First-principles data

Crystal & Space group & System & Functional & Remark & Substitution energy E$_{sub}$ [eV] \\
\hline
monoclinic CuRbO$_{2}$ & #15 & Cs on the Rb site, 1 out of 8 & DFT-HSE06 & doubtful: it includes the strain energy of another functional's geometry & 0.07 \\
hexagonal Ti$_{5}$Si$_{3}$ (pentatitanium trisilicide) & #193 & Cr on the Ti site (15-fold site), 1 out of 20 & DFT-r2SCAN & - & 1.42 \\
cubic Al$_{2}$Ta$_{3}$C & #213 & Rh on the Al site, 1 out of 8 & DFT-HSE06 & doubtful: it includes the strain energy of another functional's geometry & -1.45 \\
tetragonal Au$_{2}$NiFe & #99 & Ag on the Ni site, 1 out of 8 & BEEF-vdW & doubtful: it includes the strain energy of another functional's geometry & 0.52 \\
La2Sn2O7 & Fd-3m & Fe substituting for Sn, 1 in 8 & DFT-PBEsol & doubtful: the cell isn't fully relaxed & 2.79 \\
hexagonal Ga$_{6}$Pd$_{4}$Ca & #187 & Au on the Pd site (9-fold site), 1 out of 12 & r2SCAN+rVV10 & - & 0.74 \\
tetragonal Cr$_{2}$B (dichromium boride) & #140 & Cl on the B site, 1 out of 8 & r2SCAN+SOC & - & 4.50 \\
hexagonal NiTiSc & #189 & vanadium on the Ti site, 1 out of 9 & DFT-PBEsol & - & 0.60 \\
trigonal InSr$_{2}$ & #157 & Mg on the In site (6-fold site), 1 out of 9 & DFT-PBEsol & - & 1.20 \\
tetragonal InCuSiSe$_{4}$ & #82 & Ga on the Si site, 1 out of 5 & DFT-PBEsol & - & 0.30 \\
monoclinic ordered Sc$_{0.5}$In$_{0.5}$N & #15 & C on the N site (next to 3 In and 3 Sc), 1 out of 16 & DFT-PBEsol & - & 3.56 \\
vacancy-ordered double perovskite cesium hexabromotellurate & #225 & I on the Br site, 1 out of 24 & DFT-r2SCAN & - & 0.45 \\
γ-molybdenum monocarbide & #187 & Pt on the Mo site, 1 out of 18 & DFT (LDA) & doubtful: it includes the strain energy of another functional's geometry & 2.97 \\
hexagonal Fe$_{5}$Si$_{3}$ & #193 & Be on the Si site, 1 out of 12 & DFT-PBEsol & - & 1.01 \\
monoclinic ordered Sn$_{0.25}$Ge$_{0.1875}$Si$_{0.5625}$ & #6 & In on the Sn site (next to 2 Si and 2 Sn), 1 out of 8 & DFT-PBEsol & - & 0.39 \\
tetragonal PdTa & #129 & Y on the Pd site, 1 out of 16 & r2SCAN+SOC & doubtful: it includes the strain energy of another functional's geometry & 2.47 \\
cubic GaNiPdSc & #216 & Ta on the Sc site, 1 out of 8 & DFT-HSE06 & - & 1.33 \\
trigonal InSiTe$_{3}$ & #162 & Al on the Te site, 1 out of 18 & vdW-DF & doubtful: it includes the strain energy of another functional's geometry & 1.27 \\
La8SnBi4Te3 & R-3m & Mo substituting for Bi (site 1 of 2), 1 in 8 & DFT-r2SCAN & - & 5.71 \\
rhombohedral ordered Ga$_{0.2}$Al$_{0.8}$As$_{0.2}$Sb$_{0.8}$ & #160 & Si on the Sb site (site 3 of 4), 1 out of 28 & DFT-r2SCAN & doubtful & 1.26 \\
A15 Mo3Sn & Pm-3n & Al substituting for Mo, 1 in 24 & PET-OMAD-S (machine-learned potential) & - & 0.41 \\
CuHg2GaTe4 & I-42m & Sb substituting for Te, 1 in 16 & DFT-HSE06 & - & 1.18 \\
GdNi2 & Fd-3m & Lu substituting for Gd, 1 in 8 & DFT-HSE06 & - & -0.31 \\
tetragonal Cu$_{2}$ScSi$_{2}$ & #139 & Zr on the Sc site, 1 out of 5 & DFT-r2SCAN & - & 0.10 \\